We ran B3LYP-D4/C-PCM with no outer waters on [Cu(SO4)(OH)(H2O)3]⁻(aq) (square pyramidal, doublet, ligand bound by 1 sulfuryl O; ligand, in any protonation state: sulfate) and found that its bond length from Cu to the ligand's sulfuryl O is 2.016 Å, its Cu–O(hydroxo) bond length is 1.888 angstrom, its shortest copper–water bond length is 2.029 angstrom and its maximum Cu–O distance to coordinated water is 2.377 angstrom.